We ran r²SCAN on TaVRe2 (space group Fm-3m) and found that its formation energy from the elements is -0.41 eV atom⁻¹.
When cesium bismuth double molybdate (space group P-3m1, no. 164) is calculated with r²SCAN, the formation energy from the elements is -2.03 eV atom⁻¹.
When KBaSb (space group P-62m) is calculated with HSE06, the formation energy from the elements is -0.86 eV atom⁻¹.
When CsGeH3 (space group Cm, no. 8) is calculated with r²SCAN, the formation energy from the elements is -0.20 eV atom⁻¹.
When Ba2EuS7 (space group C2) is calculated with r²SCAN, the formation energy from the elements is -1.43 eV atom⁻¹.
We ran r²SCAN on Na2Mg4Hg4Cd (space group Ibam) and found that its formation energy from the elements is -0.19 eV atom⁻¹.
When Zn2PI (space group R-3m, no. 166) is calculated with r²SCAN+rVV10, the formation energy from the elements is -0.21 eV atom⁻¹.
We ran r²SCAN+rVV10 on La2In2Bi (space group P63/mmc) and found that its formation energy from the elements is -0.82 eV atom⁻¹.